DFT results

compound & space group & case & functional & remark & change in fault energy per 1% of sites, estimated for a dilute random solid solution [mJ/m²] \\
\hline
Ti & P63/mmc & As on Ti's site at the I2 stacking fault on (0001) & r²SCAN & this method missed its lab check; the reference site may not be converged; this method probably overstates the magnetism & -31.0 \\
Au & Fm$\bar{3}$m & substitutional La on the Au site at the (111) intrinsic stacking fault & r2SCAN (VASP) & this method missed its lab check & -2.7 \\